PBEsol gives ZrAuIn₂ in P4/mmm (remark: without LO-TO splitting) a highest optical phonon frequency at Γ of 201 1/cm.

PBEsol predicts that Ti₂N₂O in I4/mmm (on the lattice of Hf2N2O) (remark: without LO-TO splitting) has a highest optical phonon frequency at Γ of 495 1/cm.

r2SCAN predicts that NbTi₂SiC₄ in P3m1 (remark: without LO-TO splitting) has a highest optical phonon frequency at Γ of 708 1/cm.

PET-OMat-S (machine-learned potential) gives Sc₂Au₃Zn in P3̄m1 (remark: without LO-TO splitting) a highest optical phonon frequency at Γ of 222 1/cm.

PET-OMat-S (machine-learned potential) predicts that La4Cu3Zn in P4/mmm (at 8 GPa) (remark: without LO-TO splitting) has a highest optical phonon frequency at Γ of 146 1/cm.

MACE-MPA-0 (machine-learned potential) predicts that Cu₂PbGeCl₆ in R3̄ (remark: without LO-TO splitting) has a highest optical phonon frequency at Γ of 237 1/cm.

BEEF-vdW predicts that L12 trinickel silicide (+4.5% shear strain between [110] and [001]) (remark: without LO-TO splitting) has a highest optical phonon frequency at Γ of 329 1/cm.

PET-OMat-S (machine-learned potential) predicts that Eu₂Co₄AsP₃ in Amm2 (remark: doubtful: it relaxed to a cell whose proportions differ from the given one's by over 8%; without LO-TO splitting) has a highest optical phonon frequency at Γ of 363 1/cm.